Calculated properties

WC predicts that trigonal NaAlS2 (P-3m1) has a bulk modulus of 62 GPa.
LDA gives γ′-TiNi3 a bulk modulus of 236 GPa.
PET-OMAD-S+D3(BJ) (machine-learned potential) gives tetragonal In2Te5 (I4/m) a bulk modulus of 30 GPa.
PBEsol gives monoclinic K6Cu2IBr3 (C2) a bulk modulus of 12 GPa.
PBEsol predicts that cubic Ru (Fm-3m) has a bulk modulus of 345 GPa. When Ru (P63/mmc) is measured, the bulk modulus is 327.1 GPa.
PBEsol gives rhombohedral LaNiAuGa (R3m) a bulk modulus of 94 GPa.
BEEF-vdW predicts that monoclinic Rb2AuAgSe2 (C2/m) has a bulk modulus of 14 GPa.
PBEsol gives tetragonal Tl2LiIrCl6 (I4/m) a bulk modulus of 30 GPa.
PET-MAD-S 1.6+D3(BJ) (machine-learned potential) gives rhombohedral BTeF (R3m) a bulk modulus of 33 GPa.
PBEsol predicts that tetragonal CaPtAl (P4/nmm) has a bulk modulus of 74 GPa.
PBEsol predicts that cubic Ni2Si (Fm-3m) has a bulk modulus of 185 GPa. When Ni2Si (orthorhombic Pbnm, Pnma) is measured, the bulk modulus is 147 GPa (x-ray diffraction).
PBEsol gives AlPO4 (I-4) a bulk modulus of 19 GPa. In the lab, AlPO4 (α-quartz type, P3121) shows a bulk modulus of 29.3 GPa (298 K, adiabatic, Hill average from single-crystal constants, ultrasonic pulse).
PET-OMat-S+D3(BJ) (machine-learned potential) predicts that triclinic PtSe2Br6 (P-1) has a bulk modulus of 13 GPa.
PBEsol predicts that orthorhombic Ga2Al3P3As2 (Imm2) has a bulk modulus of 80 GPa.
PBEsol gives rhombohedral Ti2MnB6 (R-3m) a bulk modulus of 246 GPa.
EAM (force field) predicts that cubic TiAl7 (Fm-3m) has a bulk modulus of 63 GPa.
PBEsol gives tetragonal Sr4PbS5 (I4/m) a bulk modulus of 55 GPa.
PBEsol gives cubic ZrNbMoPd (F-43m) a bulk modulus of 191 GPa.
PET-OMat-S (machine-learned potential) predicts that hexagonal Au3Ni2In (P-6m2) has a bulk modulus of 125 GPa.
HSE06 predicts that tetragonal Ca3CuAg2 (P4/mmm) has a bulk modulus of 33 GPa.
PBEsol gives hexagonal HfTiCSb (P63mc) a bulk modulus of 151 GPa.
PBEsol predicts that hexagonal TaRhNi (P63/mmc) has a bulk modulus of 264 GPa.
PBEsol gives rhombohedral Sr2MgAl (R3m) a bulk modulus of 16 GPa.
MACE-MPA-0 (machine-learned potential) gives hexagonal W4TiN5 (P-6m2) a bulk modulus of 421 GPa.
PET-OMAD-S (machine-learned potential) gives rhombohedral Y2In2GaN5 (R-3m) a bulk modulus of 167 GPa.
PBEsol gives Hf2Al (I4/mmm) a bulk modulus of 118 GPa.
HSE06 gives tetragonal CaAu2In (P4/mmm) a bulk modulus of 65 GPa.
HSE06 gives trigonal In2GaTe2Se (P-3m1) a bulk modulus of 49 GPa.
PBEsol predicts that RbK4CuO2Te (P4/mmm) has a bulk modulus of 24 GPa.
HSE06 gives tetragonal BaFe2PAs (I4mm) a bulk modulus of 91 GPa.
HSE06 gives tetragonal TiNbWAl (P4mm) a bulk modulus of 175 GPa.
PBEsol predicts that Pb3HgTe4 (Cmmm) has a bulk modulus of 46 GPa.